Compound	Space group	Case	Method	Remark	Density of states within about 0.4 eV of the Fermi energy [states/eV per atom]
Sb3B5As8	Pm	-	DFT-PBEsol	doubtful: the average over energy may be far from the value at the Fermi level itself, and can even change the other way	0.188
C2 Ta1 V1	#174	pressurized to 20 GPa	DFT-r2SCAN	doubtful: the average over energy may be far from the value at the Fermi level itself, and can even change the other way	0.393